DFT results

* Ni8Zn5HgGe2 (Cmmm), +2.4% biaxial strain in the (001) plane: MGGAC near-Fermi-level density of states (DOS, window half-width ≈ 0.4 eV) 0.459 states/eV per atom
* C$_{4}$H$_{2}$N$_{2}$S$_{4}$ (P2$_{1}$/c, monoclinic), at p = 4.5 GPa: r²SCAN+rVV10 near-Fermi-level density of states (DOS, window half-width ≈ 0.4 eV) 0.221 states/eV per atom